Simulation summary

zirconium tantalum tin telluride ZrTaSnTe6 (space group Cm, no. 8) by HSEsol -> calculated electronic band gap 0.00 eV
intermetallic TiWNi2Al4 (space group Pmm2, no. 25) by r2SCAN meta-GGA -> DOS near EF (about ±0.2 eV) 0.586 states/eV per atom